Q: What does HISS give for a near-interface Si dangling bond with three C neighbours in SiO2 on the polar 4H-SiC surfaces (0.8 Å into the 4H-SiC from interface 1, the Si face, (0001), of 4H-SiC against SiO2, total charge -1, reaction: Si-H → bare Si + H in a nearby bond) (remark: one path at one site in one model; more than one step, with one saddle converged; the same calculation in HSE06 missed its lab check)?
A: The energy of the transition state relative to the neutral passivated site alone and an electron at the conduction edge of 4H-SiC is 3.94 eV.